Simulation summary

Hf₂TaB₆ (space group P6/mmm) was studied in GGA-PBE, where its theoretical density equals 11.48 g/cm³ and its electronic density of states at the Fermi level N(E_F) equals 0.19 per eV per atom.

GeSi₂O₆ (space group P4₃2₁2) was studied in an optimally tuned hybrid with spin-orbit coupling, where its calculated bandgap equals 8.97 eV.